Hf₃Ag₂OF₁₂ in R3̄m by r2SCAN shifted to the HSE06 gap → refractive index n (λ → ∞) 1.65, high-frequency dielectric constant ε∞ 2.72, index of refraction at 589 nm 1.66, birefringence Δn at long wavelengths 0.017, refractive-index anisotropy at 589 nm 0.018, Abbe number 75
Ru(CO)3(BF4)2·3H2O in R-3 by r2SCAN+rVV10 shifted to the HSE06 gap → refractive index n (λ → ∞) 1.58, high-frequency dielectric constant ε∞ 2.49, index of refraction at 589 nm 1.60, birefringence Δn at long wavelengths 0.015, refractive-index anisotropy at 589 nm 0.017, Abbe number 45
MoAlSbO₆ in P3̄1c by r2SCAN shifted to the HSE06 gap → refractive index n (λ → ∞) 2.17, high-frequency dielectric constant ε∞ 4.72, index of refraction at 589 nm 2.33, birefringence Δn at long wavelengths 0.038, refractive-index anisotropy at 589 nm 0.104, direct absorption onset at α = 1 μm⁻¹ 2.00 eV
LiMgRhH6 in P-43m by r2SCAN shifted to the HSE06 gap → refractive index n (λ → ∞) 2.13, high-frequency dielectric constant ε∞ 4.56, index of refraction at 589 nm 2.20, Abbe number 24, direct absorption onset at α = 1 μm⁻¹ 4.84 eV, theoretical absorption onset relative to the band gap 0.99 eV
TlCeTeS in R3m by r2SCAN+rVV10 shifted to the HSE06 gap → refractive index n (λ → ∞) 2.50, high-frequency dielectric constant ε∞ 6.26, index of refraction at 589 nm 2.63, birefringence Δn at long wavelengths 0.017, refractive-index anisotropy at 589 nm 0.013, direct absorption onset at α = 1 μm⁻¹ 2.74 eV
Ti₈CaSr₇O₂₄ in Pm3̄m by r2SCAN shifted to the HSE06 gap → refractive index n (λ → ∞) 2.23, high-frequency dielectric constant ε∞ 4.95, index of refraction at 589 nm 2.31, Abbe number 18, direct absorption onset at α = 1 μm⁻¹ 3.74 eV, theoretical absorption onset relative to the band gap 0.39 eV
ErSeF in Pnma by r2SCAN shifted to the HSE06 gap → refractive index n (λ → ∞) 2.23, high-frequency dielectric constant ε∞ 5.00, index of refraction at 589 nm 2.35, birefringence Δn at long wavelengths 0.144, refractive-index anisotropy at 589 nm 0.159, Abbe number 14
RhTlK₂Cl₆ in R3̄ by r2SCAN+rVV10 shifted to the HSE06 gap → refractive index n (λ → ∞) 1.99, high-frequency dielectric constant ε∞ 3.96, index of refraction at 589 nm 2.12, birefringence Δn at long wavelengths 0.049, refractive-index anisotropy at 589 nm 0.070, Abbe number 7.8